Calculated properties

1. methylated amorphous SiO2 with 2.8 Si-CH3/nm² and 1.4 OH/nm² (model of SiOCH), (1,3-cyclohexadiene)(p-cymene)ruthenium adsorbed on a full inhibitor layer of bis(dimethylamino)dimethylsilane (bound by SiMe2(NMe2)2 + H* → SiC4H12N* + C2H7N; 0.7 per nm²), 1.45 nm² cell: r2SCAN+rVV10 (remark: not checked against measurements; one patch of a glass that a learned potential made; the slab may have a lower form) adsorption energy of the intact molecule, negative when bound -0.84 eV
2. a-Si3N4 surface bearing 4.3 NH2 groups and 4.3 NH groups per nm², WF6 adsorbed, 1.16 nm² cell: r2SCAN+rVV10 (remark: not checked against measurements; one patch of a glass that a learned potential made; the adsorbed molecule has a nearly broken bond; the slab has a lower form) adsorption energy of the intact molecule, negative when bound -1.37 eV